Calculated properties

Formula  Case  Theory  Remark  Binding energy of the Mo 3d5/2 photoemission line (zero at the Fermi level, calibrated using one measured line) [eV]  Mo 3d5/2 binding energy shift relative to the substrate peak [eV]
clean Mo(110) surface  surface Mo atom (bonded to 10 Mo, and to O and 2 N of the adsorbate; level with the adsorbate-free surface's top heavy atom) beside intact adsorbed N2O, adsorbate coverage of 0.89 per nm²  PBEsol ΔSCF on r2SCAN+rVV10 geometries  at best metastable, as a reacted form is lower  228.16  0.27